Calculated properties

r2SCAN on HSE06 geometries predicts that Cr on Al's site in wurtzite AlN in P63mc (charge +1, spin 1, about C3v symmetry, nucleus: Al with 4 N at 1.87 to 1.94 Å, 3.07 Å from the atom with the most spin, mean of 3 alike) (remark: the isotropic part lacks core polarization) has an isotropic component of the aluminum-27 hyperfine interaction of 9.04 MHz and a b(²⁷Al) = (A<sub>∥</sub> − A<sub>iso</sub>)/2 of 1.07 MHz.
DD-PBE0 on HSE06 geometries predicts that a Hf substitutional on Al neighboring a Si substitutional on Al in corundum (aluminum(III) oxide) (charge -1, spin 1/2, about C3 symmetry, nucleus: Al with 6 O at 1.85 to 1.98 Å, 4.69 Å from the atom with the most spin, mean of 3 alike) (remark: this charge is never the stable one; the isotropic part lacks core polarization) has an isotropic component of the aluminum-27 hyperfine interaction of 6.94 MHz and a b(²⁷Al) = (A<sub>∥</sub> − A<sub>iso</sub>)/2 of 0.46 MHz.